* ordered SnPtS1.5Se2.5, atomically thin sheet: PBE (remark: doubtful) ionization potential 5.9 eV
* TiO2, (001) film, about 9 Å thick, with Se for the outermost O: PBEsol ionization potential 6.7 eV
* GaBP2 (P3m1), (11-20) surface, 3.5 Å film: WC ionization potential 5.5 eV
* GaS, In replacing Ga in a sheet, 1 in 18: PBE ionization potential 6.2 eV
* thortveitite-type Sc2Si2O7(110) surface, 15.1 Å film: LDA ionization potential 7.5 eV
* In2AlPSb2 (Cm), (010) surface, 4.4 Å film: PBEsol ionization potential 5.1 eV
* CsCNS(100) surface (Pnma, orthorhombic), 12.3 Å film: HSE06@PBE ionization potential 6.3 eV
* MoS2, atomically thin sheet: HSE06 ionization potential 6.4 eV